Calculated properties

r2SCAN+rVV10 run on BaSc2Se4 (space group Cmcm) finished: bulk modulus = 62 GPa
DFT (r2SCAN) run on Al2Mg2Ru3 (space group I4/mmm) finished: bulk modulus = 111 GPa